Calculated properties

Calculations on cubic NaLi2Sb (Fm-3m) with r2SCAN+rVV10 yield a rigidity modulus of 27 GPa and a Young's modulus of 63 GPa.